Calculated properties

* MoReSe4 (P-6m2): r²SCAN+rVV10 N(E) within ~0.2 eV of EF 0.538 states/eV per atom
* HgZnTe2 (P3m1), +0.75% biaxial strain in the (0001) plane: LDA volume 31.1 Å³/atom
* Bi₃AsSeTe₅ (No. 8): LDA calculated band gap Eg 0.15 eV
* Na₃AuO (No. 221): PBEsol CBM effective mass 0.24 m0
* GaAl2P3 (I-4m2): r2SCAN volume 20.4 Å³/atom
* InGaNSb (No. 156): PET-OMat-S (machine-learned potential) volume 22.4 Å³/atom
* AlB2-type HfB2 (P6/mmm), +1.6% uniaxial strain along [0001], other dimensions held: MACE-MPA-0 (machine-learned potential) ΔE vs. the undeformed cell 3.100 meV per atom, uniaxial stress (+ tensile, − compressive) 6.029 GPa
* GaAl5P3As3 (P3m1): HSE06 calculated band gap Eg 1.88 eV
* Sr₂MnFeO₆ (No. 123), +0.8% biaxial strain in the (100) plane: PW91 N(E) within ~0.2 eV of EF 0.213 states/eV per atom, spin polarization near the Fermi level 44.22 %, largest local magnetic moment (spin contribution) 3.089 μ_B, ΔE vs. the undeformed cell 1.462 meV per atom, ⟨σ∥⟩ (tension positive) 2.545 GPa
* MoSeTe, sheet, +1.5% uniaxial strain in its plane, at right angles to a shortest lattice vector: rSCAN ΔE vs. the undeformed cell 2.047 meV per atom, uniaxial membrane stress (negative in compression) 1.376 N/m
* spinel V₃O₄, -2.4% biaxial strain in the (001) plane: MACE-MPA-0 (machine-learned potential) volume 11.3 Å³/atom
* trigonal tellurium: LDA K0 41 GPa; vs measured: bulk modulus 23 GPa (measurement temperature between 1 and 300 K)